Simulation summary

K2PtBr4 in P4/mmm (+2% biaxial strain in the (001) plane) was studied in LAK, where its E(ε) − E(0) equals 2.560 meV per atom and its average in-plane normal stress (+ tensile, − compressive) equals 0.644 GPa.

Within PET-OMat-S (machine-learned potential), GaAl2N3 in I4/mmm, tetragonal (+1% uniaxial strain parallel to [100]) is found to have an E(ε) − E(0) of 1.119 meV per atom and a tension-positive uniaxial stress of 4.106 GPa.

Within DFT-PBEsol, hexagonal InGaO3 in P6_3/mmc, hexagonal (-1.6% uniaxial strain parallel to [0001]) is found to have an E(ε) − E(0) of 1.901 meV per atom and a tension-positive uniaxial stress of -3.075 GPa.

Within PET-OMAD-S (machine-learned potential), zinc-blende AlP in F-43m (+1.6% biaxial strain in the (110) plane, other dimensions held) is found to have an E(ε) − E(0) of 6.340 meV per atom and an average in-plane normal stress (+ tensile, − compressive) of 2.996 GPa.

Within PET-OMAD-S (machine-learned potential), InBN2 in P-4m2, tetragonal ((001) in-plane biaxial strain of -1%) is found to have an E(ε) − E(0) of 2.297 meV per atom and an average in-plane normal stress (+ tensile, − compressive) of -3.760 GPa.

Within PBE+rVV10L, hexagonal GaN (-2% uniaxial strain parallel to [0001]) is found to have an E(ε) − E(0) of 4.905 meV per atom and a tension-positive uniaxial stress of -6.580 GPa.

ScAlN2 in P-4m2, tetragonal ((001) in-plane biaxial strain of +2%) was studied in DFT-PBE, where its E(ε) − E(0) equals 5.141 meV per atom and its average in-plane normal stress (+ tensile, − compressive) equals 3.187 GPa.

zinc-blende BP (+2% uniaxial strain parallel to [111]) was studied in GFN1-xTB (tight binding), where its E(ε) − E(0) equals 5.215 meV per atom and its tension-positive uniaxial stress equals 6.908 GPa.

Within PET-OMat-S (machine-learned potential), MgHgS2 in P-4m2, tetragonal ((001) in-plane biaxial strain of -1%) is found to have an E(ε) − E(0) of 0.751 meV per atom and an average in-plane normal stress (+ tensile, − compressive) of -0.495 GPa.

Within Stillinger-Weber (force field), wurtzite ZnTe in P6_3mc, hexagonal ((0001) in-plane biaxial strain of -3.6%) is found to have an E(ε) − E(0) of 22.81 meV per atom and an average in-plane normal stress (+ tensile, − compressive) of -4.162 GPa.

β-H2CdO2 ((0001) in-plane biaxial strain of +2%) was studied in PBEsol+D3, where its E(ε) − E(0) equals 3.564 meV per atom and its average in-plane normal stress (+ tensile, − compressive) equals 3.069 GPa.

periclase (MgO) (+6.75% shear deformation between [001] and [110]) was studied in rigid-ion Morse (force field), where its E(ε) − E(0) equals 14.26 meV per atom and its tangential stress equals 7.112 GPa.

Within GFN1-xTB (tight binding), zinc-blende InP in F-43m (+2% uniaxial strain along [111]) is found to have an E(ε) − E(0) of 2.869 meV per atom and a tension-positive uniaxial stress of 1.752 GPa.

wurtzite InN ((0001) in-plane biaxial strain of +4.5%) was studied in PET-MAD-S 1.6+D3(BJ) (machine-learned potential), where its E(ε) − E(0) equals 44.76 meV per atom and its average in-plane normal stress (+ tensile, − compressive) equals 9.563 GPa.

SnSi3 in P-4m2, tetragonal (-1.6% uniaxial strain parallel to [100]) was studied in PET-OMat-S (machine-learned potential), where its E(ε) − E(0) equals 2.126 meV per atom and its tension-positive uniaxial stress equals -1.794 GPa.

beta-cristobalite SiO2 in I-42d, tetragonal ((001)-plane biaxial strain: +3%, cell clamped out of plane) was studied in non-SCC DFTB (tight binding), where its E(ε) − E(0) equals 3.893 meV per atom and its average in-plane normal stress (+ tensile, − compressive) equals 1.445 GPa.

Within PET-OMat-S (machine-learned potential), TaN in P-62m (+4.5% shear strain between [11-20] and [1-100]) is found to have an E(ε) − E(0) of 11.45 meV per atom and a tangential stress of 6.839 GPa.

Within Stillinger-Weber (force field), Zn2SSe in P-4m2 (+3% biaxial strain in the (001) plane) is found to have an E(ε) − E(0) of 11.84 meV per atom and an average in-plane normal stress (+ tensile, − compressive) of 2.917 GPa.

zinc-blende BeSe in F-43m, cubic (+0.75% uniaxial strain parallel to [111]) was studied in DFT-PBEsol, where its E(ε) − E(0) equals 0.431 meV per atom and its tension-positive uniaxial stress equals 1.163 GPa.

Within PET-OMat-S (machine-learned potential), BeCdSSe in P3m1, trigonal ((0001) in-plane biaxial strain of -3.6%) is found to have an E(ε) − E(0) of 17.60 meV per atom and an average in-plane normal stress (+ tensile, − compressive) of -3.800 GPa.

zinc-blende AlAs (+1.6% uniaxial strain parallel to [001]) was studied in revPBE, where its E(ε) − E(0) equals 1.413 meV per atom and its tension-positive uniaxial stress equals 1.207 GPa.

fcc Ag ((001) in-plane biaxial strain of +1.5%) was studied in CHGNet 0.3.0 (machine-learned potential), where its E(ε) − E(0) equals 1.375 meV per atom and its average in-plane normal stress (+ tensile, − compressive) equals 0.743 GPa.

Within PET-OMAD-S (machine-learned potential), w-AlN (uniaxial strain ∥ [11-20]: +3%, transverse dimensions constant) is found to have an E(ε) − E(0) of 10.30 meV per atom and a tension-positive uniaxial stress of 10.25 GPa.

ferroelectric NaNO2 ((010) in-plane biaxial strain of -0.5%) was studied in DFT-PBEsol, where its E(ε) − E(0) equals 0.257 meV per atom and its average in-plane normal stress (+ tensile, − compressive) equals -0.261 GPa.